At the r2SCAN level, Sb_Ge-Al_Ge in diamond-cubic Ge (No. 227) (at the measured lattice, charge 0) shows an average Bader charge of 3 Ge atoms 3.1 Å from the defect center of -0.50 e, an average Bader charge of 3 Ge atoms 3.3 Å from the defect center of -0.01 e, an average Bader charge of 5 Ge atoms 4.2 Å from the defect center of 0.01 e and an average Bader charge of 3 Ge atoms 5.0 Å from the defect center of 0.00 e.